First-principles data

initially bare 4H-SiC(11-20), after adsorbing 22.4 H per nm², reaction 1/2 H2(g) → H(surface), 1.07 nm² cell by RPBE//r²SCAN+rVV10 (remark: r2SCAN+rVV10 missed its lab check on metals; a rebuilt layer, which a real surface needn't reach) -> ΔEr averaged over coverage from 0 to this value -0.67 eV, ΔEr averaged over the coverage interval starting at 18.7 nm⁻² and ending at this coverage 0.22 eV
initially bare ZrN(100) after substitution of 9.5 N/nm² by O, reaction N(surface) + 1/2 O2(g) → O(surface) + 1/2 N2(g), 0.84 nm² supercell by rev-vdW-DF2//r²SCAN+rVV10 (remark: not checked against measurements) -> ΔEr averaged over coverage from 0 to this value -1.58 eV
hydroxylated MgO(111), with 13.1 bridging OH per nm², after replacing 1.1 OH per nm² by F, reaction OH(surface) + 1/2 F2(g) → F(surface) + 1/2 O2(g) + 1/2 H2(g), 0.92 nm² cell by HSE06//r²SCAN+rVV10 (remark: not checked against measurements) -> ΔEr averaged over coverage from 0 to this value -1.26 eV
Ir(111), with a quarter layer of O in fcc hollows (2×2), after adsorbing 3.9 F per nm², reaction F(g) → F(surface), 1.02 nm² cell by rev-vdW-DF2//r²SCAN+rVV10 (remark: r2SCAN+rVV10 missed its lab check) -> ΔEr averaged over coverage from 0 to this value -3.67 eV
Ge(110):H (1 ML H on the top Ge atoms) after adsorption of 17.7 O per nm², reaction H2O(g) → O(surface) + H2(g), 1.36 nm² supercell by rev-vdW-DF2//r²SCAN+rVV10 (remark: r2SCAN+rVV10 missed its lab check on metals; a rebuilt layer, which a real surface needn't reach) -> ΔEr averaged over coverage from 0 to this value -0.20 eV
aminated m-HfO2(001) (3.8 μ-NH2/nm², 3.8 μ-OH/nm²) + 5.7 adsorbed HF/nm², reaction HF(g) → HF(surface, split or whole), 1.05 nm² supercell by rev-vdW-DF2//r²SCAN+rVV10 (remark: not checked against measurements; a rebuilt layer, which a real surface needn't reach; the starting surface has a lower form) -> ΔEr averaged over coverage from 0 to this value -1.73 eV, ΔEr averaged over the coverage interval starting at 3.8 nm⁻² and ending at this coverage -0.95 eV
initially bare Si(100), with buckled dimers (p(2×2)), after adsorbing 13.5 F per nm², reaction HF(g) → F(surface) + 1/2 H2(g), 1.18 nm² cell by HSE06//r²SCAN+rVV10 (remark: r2SCAN+rVV10 missed its lab check on metals; a rebuilt layer, which a real surface needn't reach) -> ΔEr averaged over coverage from 0 to this value -1.51 eV
initially bare Rh(111), after adsorbing 12.1 S per nm², reaction 1/2 S2(g) → S(surface), 0.75 nm² cell by RPBE//r²SCAN+rVV10 (remark: r2SCAN+rVV10 missed its lab check; a rebuilt layer, which a real surface needn't reach; r2SCAN+rVV10's magnetism here may be an artefact) -> ΔEr averaged over coverage from 0 to this value -1.53 eV, ΔEr averaged over the coverage interval starting at 8.0 nm⁻² and ending at this coverage -0.73 eV